{"formula": "Ag4Zn2SnGeS8", "sg": "P1", "xc": "DFT (PBEsol)", "volume [Å³/atom]": 21.6}
{"formula": "YAgTe2", "sg": "Pmm2, #25", "xc": "r2SCAN meta-GGA", "volume [Å³/atom]": 29.1}
{"formula": "InBiS4", "sg": "P2/c, #13", "xc": "HISS", "volume [Å³/atom]": 24.2}
{"formula": "SrPdPt2O6", "sg": "Cmmm", "case": "+1.5% biaxial strain in the (100) plane", "xc": "DFT (PBEsol)", "volume [Å³/atom]": 12.4}
{"formula": "PtPdAgSi", "sg": "P4mm, #99", "xc": "r2SCAN meta-GGA", "volume [Å³/atom]": 15.0}
{"formula": "CaScSe2", "sg": "P4/mmm, #123", "xc": "SCAN+rVV10", "volume [Å³/atom]": 22.7}
{"formula": "TiIrAl5", "sg": "P4/mmm, #123", "xc": "HSE06 hybrid DFT", "volume [Å³/atom]": 16.1}
{"formula": "Zr3CuZn2", "sg": "P4/mmm, #123", "xc": "r2SCAN meta-GGA", "volume [Å³/atom]": 18.0}
{"formula": "Sr2Hg2PAs", "sg": "P-6m2, #187", "xc": "rMS-RPBEl", "volume [Å³/atom]": 27.5}
{"formula": "HfCu", "sg": "Pmma, #51", "xc": "DFT (PBEsol)", "volume [Å³/atom]": 16.3}
{"formula": "TiNbVW", "sg": "F-43m", "xc": "HSE06 hybrid DFT", "volume [Å³/atom]": 15.8}
{"formula": "CaPdSb2O6", "sg": "R3, #146", "xc": "DFT (PBEsol)", "volume [Å³/atom]": 14.2}
{"formula": "ZrPd2Au", "sg": "I4/mmm, #139", "case": "at 10 GPa", "xc": "OFR2", "volume [Å³/atom]": 15.7}
{"formula": "CsRb3Na2P2", "sg": "P3m1, #156", "xc": "HSE06 hybrid DFT", "volume [Å³/atom]": 35.8}
{"formula": "BeSnP2", "sg": "I-42d, #122", "xc": "PET-OMAD-S (machine-learned potential)", "volume [Å³/atom]": 19.5}
{"formula": "Sr2H4SeS3", "sg": "Cm, #8", "case": "under uniaxial strain of -2% in the [001] direction", "xc": "HSE06+D3(BJ)", "volume [Å³/atom]": 21.3}